When S on As's site next to interstitial H in zinc-blende GaAs (F-43m) (charge 0, atom: Ga with 1 H at 1.61 Å and 3 As at 2.42 Å, 1.6 Å from the defect) is calculated with r2SCAN, the ground-state Bader charge of Ga is 0.73 e and the Bader charge difference Δq of Ga (defective minus pristine crystal) is 0.06 e.